Crystal & Space group & Functional & Lowest zone-centre optic mode frequency (negative when imaginary) [1/cm] \\
\hline
orthorhombic SnGe$_{10}$C$_{3}$ & Imm2, #44 & PET-MAD-S 1.6 (machine-learned potential) & -625.5 \\
CdHgZn4Se6 & P3m1 & Stillinger-Weber (force field) & 29.86 \\